Simulation summary

Task: estimate the LAK on r²SCAN geometries result for an O atom (bonded to 1 In, 1 Ga and 1 Zn at 1.83 to 2.12 Å) in glassy InGaZnO4 (defect-free, quenched sample 7) (remark: such values missed their lab check; a learned potential made the glass).
Answer: ¹⁷O NMR quadrupolar coupling parameter C_Q 4.78 MHz